Simulation summary

detailed balance with unit sticking on r2SCAN+rVV10//rev-vdW-DF2 gives CH₄ on Ir(111) (remark: the same calculation in rev-vdW-DF2 missed its lab check on binding energies) a base-10 logarithm of the desorption rate constant in s⁻¹ at 200 °C of 10.9, a base-10 logarithm of the desorption rate constant in s⁻¹ at 300 °C of 11.0 and a base-10 logarithm of the desorption rate constant in s⁻¹ at 400 °C of 11.1.

PBEsol on HSE06 geometries predicts that the model's only Si atom bonded to four O in the amorphous Si2N2O in a stack of Si₂N₂O on (001)-oriented Si (remark: atoms' shifts narrowly missed their lab check; one small model of the interface; the frozen core made Si's shifts 12% too large in test molecules; includes this model's interface dipole) has an initial-state Si 2p binding-energy shift (relative to the mean line inside the Si) of 1.62 eV.

B2GP-PLYP-D3(BJ)//ωB97X-D3(BJ) gives the gas-phase dissociative ionization e⁻ + Mo(CO)5(PMe3) → Mo(CO)5⁺ + PMe3 + 2 e⁻ (remark: not checked against measurements) a thermodynamic threshold (T = 0 K) of 10.66 eV.

rev-vdW-DF2//r2SCAN+rVV10 gives the reaction C2H5* → C2H4 + H* at a full inhibitor layer of iodoethane (bound by EtI → C2H5* + I*; 2.7 per nm²) on bare Cu(111) slab (1.48 nm² cell) (remark: r2SCAN+rVV10 missed its lab check on layers' densities and losses) an energy barrier of 0.77 eV, an energy change of reaction, with the products still adsorbed of 0.41 eV, a reaction energy after desorption of the gaseous product of 0.73 eV and a desorption energy of the gaseous by-product of 0.32 eV.

RPBE//rev-vdW-DF2 predicts that RuH(PF₃)₂ on Ru(0001) (remark: the same calculation in rev-vdW-DF2 missed its lab check; a bond is so stretched that an adsorbate may be little more than its pieces; a ligand is bound by another atom than usual; some starts fell apart, so it may be short-lived) has an E_form using solid Ru and HF, PH₃ and H₂ gases as references of -2.97 eV.

r2SCAN+rVV10 predicts that a tetragonal KNbO₃(001) film (space group P4mm) between two short-circuited IrO₂-terminated SrIrO₃(001) electrodes (17 cation planes thick, ending in KO, cubic perovskite SrIrO3 strained to fit the film, abrupt single-domain model, planes counted from the interface that the polarization points away from) (remark: not checked against measurements) has a mean net Bader charge on the cations of cation layer 1 of 0.84 e, a mean net Bader charge on the cations of cation layer 2 of 2.85 e, a mean net Bader charge on the cations of cation layer 3 of 0.83 e, a mean net Bader charge on the cations of cation layer 4 of 2.87 e, a mean net Bader charge on the cations of cation layer 5 of 0.83 e and a mean net Bader charge on the cations of cation layer 6 of 2.87 e.

ωB97X-D3(BJ) gives gaseous AlBr3(CO)⁻ (doublet, anion of: tribromo(carbonyl)aluminium) a widest angle at aluminum between Al–Br and Al–C bonds of 116 deg.

DFT (r2SCAN) gives a regular silicon-silicon bond near the interface of SiO₂ on Si₀.₇₅Ge₀.₂₅(001) biaxially strained to match silicon (1.6 Å into the Si0.75Ge0.25 from interface 1, total charge 0, reaction: Si-Si + H2 → Si-H + H-Si) (remark: one path at one site in one model; not checked against measurements) an apparent reaction barrier measured from the isolated neutral site and gaseous H₂ of 2.35 eV and an EFS relative to neutral site + H₂(g) of 0.77 eV.

r2SCAN-D4//ωB97X-D3(BJ) gives electron-attachment-induced CO loss from gas-phase FeF(CO)₄ giving FeF(CO)₃⁻ (remark: not checked against measurements; the double hybrid and the other functionals disagree) a thermodynamic threshold (T = 0 K) of -1.69 eV.

ωB97M-V//r2SCAN+rVV10 predicts that SiPh(OMe)3 adsorbed on amorphous SiO2 with 4.1 OH per nm² (coverage 0.69 per nm², intact) (remark: the same calculation in r2SCAN+rVV10 missed its lab check; one small patch, and a learned potential made the glass; the surface is metastable, as it has a lower form) has an E_ads (negative for stable adsorption) of -1.53 eV.

DFT (r2SCAN) gives SiC in F-43m (in tension along [111], other stresses relaxed) a σ_true (tension, ε = 1%) of 5.57 GPa, a σ_true (tension, ε = 2.5%) of 13.5 GPa, a σ_true (tension, ε = 5%) of 25.2 GPa, a σ_true (tension, ε = 7.5%) of 34.9 GPa, a σ_true (tension, ε = 10%) of 42.2 GPa and a σ_true (tension, ε = 12.5%) of 46.9 GPa.

a mean-field microkinetic model on rev-vdW-DF2 (worse than guessing on published processes) gives thermal (plasma-free) ALD of Mo on Mo(110), MoF₆ + (CH₃)₂NNH₂ chemistry (doses: 10 Pa for 2 s then 100 Pa for 10 s, with 5 s purges) (remark: this model missed its lab check; no growth of Mo; that may be false, as this functional puts deposition too far uphill) a net number of Mo atoms deposited per unit area per cycle at 200 °C of 0.00 atoms/nm².